First-principles data

Crystal & Symmetry & Case & Theory & Remark & Result & measured \\
\hline
rhombohedral Sr₂AgP & R3̄m & - & r²SCAN & - & average volume per atom 33.0 A^3/atom & - \\
monoclinic Ba₃BiO₅ & Cm & - & r2SCAN+rVV10 & - & average volume per atom 18.7 A^3/atom & - \\
hexagonal LaRh₆As₄ & P6̄m2 & - & r²SCAN & - & E_f -0.75 eV/atom & - \\
Ba3PO2N2F & C2/c & - & r²SCAN & - & bulk modulus B 74 GPa & - \\
triclinic ordered In₀.₅Ga₁.₅O₃ & P1̄ & - & r2SCANh & - & average volume per atom 11.3 A^3/atom & - \\
LiSc6RuI12 & R-3 & (10-10) surface & r2SCAN+rVV10 & - & surface formation energy 0.24 J m⁻² & - \\
Li5Ga4Al11O10N10 & Pmc21 & - & HSEsol & - & theoretical smallest valence-to-conduction band separation at the same k-point 5.05 eV; theoretical band gap with SOC 5.05 eV; theoretical density 3.69 g/cm^3; E_compound − E_competing phases 53 meV atom⁻¹ & - \\
cubic Ni₂ZrAl & Fm3̄m & (110) face, ISPIN = 1 & r²SCAN & - & E_vac − E_F 3.86 eV & - \\
trigonal ordered Ba₀.₁Ca₀.₉Ir₂ & P3̄m1 & - & r²SCAN & - & G 72 GPa; modulus of elasticity 190 GPa & - \\
orthorhombic Ba₂TaP₃ & Cmcm & - & r²SCAN & - & E_f -1.15 eV/atom & - \\
trigonal Mg₂Ir₃Te₆ & P3̄1m & - & PBEsol & - & theoretical VBM–CBM gap 0.00 eV & - \\
monoclinic SbO(SO₄)F & P2₁/c & - & r2SCAN+rVV10 & - & bulk modulus B 49 GPa & - \\
monoclinic CsNaLa₂Th₅Sb₈ & P2/m & - & HSE06 & - & theoretical VBM–CBM gap 0.00 eV & - \\
hexagonal KNbSe₂ & P6₃/mmc & - & r2SCAN+rVV10 & - & theoretical density 5.34 g/cm^3; E_compound − E_competing phases 10 meV atom⁻¹; cohesion energy 4.47 eV/atom & - \\
monoclinic Zn₂₃PdO₂₄ & C2/m & - & r²SCAN & - & E_f -1.46 eV/atom & - \\
monoclinic CuMg₃AlTe₅ & P2₁ & - & HSE06 & - & theoretical smallest valence-to-conduction band separation at the same k-point 2.73 eV & - \\
orthorhombic La₄C₅ & Pbam & (201) face & r²SCAN & on (201), with the saddle 0.56 eV below the gas & r2SCAN E_act for surface dissociation of N₂ (gas-phase initial state) 0.00 eV & - \\
tetragonal Ta₁₉Nb₄Pb₂ & P4/mmm & - & r²SCAN & - & G 48 GPa; modulus of elasticity 132 GPa & - \\
tetragonal LiTlCa₂O₄ & I4/mmm & - & HSE06 & - & theoretical VBM–CBM gap 0.64 eV & - \\
orthorhombic Au₃Al₈ & Cmmm & - & r²SCAN & - & bulk modulus B 107 GPa & - \\
PdInSb & F-43m & - & r²SCAN & - & bulk modulus B 91 GPa & - \\
BaCa4Te5 & P63/mmc & - & r2SCAN+rVV10 & - & average volume per atom 33.9 A^3/atom & - \\
cubic Sc₉Hf₈Co₁₅ & Fm3̄m & neutral scandium vacancy & r²SCAN & - & change in total supercell magnetisation on introducing a vacancy -2.31 Bohr magnetons & - \\
orthorhombic Tl₂GeO₃ & Cmc2₁ & - & HSE06 & - & min[E_CB2(k) − E_CB1(k)] for k near the CBM (HSE06, up to 5 eV) 0.97 eV & - \\
monoclinic La₆N₅F & C2/c & - & r²SCAN & - & theoretical density 6.92 g/cm^3; E_compound − E_competing phases -31 meV atom⁻¹; cohesion energy 5.87 eV/atom; N(E_F) 0.26 per eV per atom & - \\
Ca2LaTaO6 & R3 & - & r²SCAN & - & average volume per atom 14.0 A^3/atom & - \\
tetragonal CsHgBr₂Cl & P4/mmm & (101) face & r²SCAN & - & ΔE_ads of undissociated H₂O at the r²SCAN level -0.44 eV & - \\
monoclinic Sr₅CuO₃(O₂)₃ & P2/c & - & r2SCAN+U+rVV10 & - & E_f -2.25 eV/atom & - \\
cubic Lu₃BiO₆ & Ia3̄ & - & the study of doping limits (r2SCAN, against HSE06's band edges) & - & p-type doping limit above the VBM 0.29 eV; n-type doping limit below the conduction band minimum 1.65 eV & - \\
Al13O20 & C2/m & temperature: 1600 & PET-OMat, by classical dynamics at 300 K & - & coefficient of linear thermal expansion (CLTE) at 300 K from MD simulations using a universal machine-learning potential 8.7 10⁻⁶/K & - \\
YHfGe & P4/nmm & - & r²SCAN & - & bulk modulus B 92 GPa & - \\
BaTiO3 & R-3 & - & HSE06 & - & theoretical smallest valence-to-conduction band separation at the same k-point 5.29 eV; theoretical band gap with SOC 5.26 eV; theoretical density 5.40 g/cm^3; E_compound − E_competing phases 121 meV atom⁻¹ & BaTiO3 (P4mm): band gap = 3.4 eV, density = 6.02 g/cm³ (300 K); BaTiO3 (tetragonal, P4mm): smallest direct gap = 3.13 eV (single crystal, 298 K, from k^2 extrapolation, optical absorption edge) \\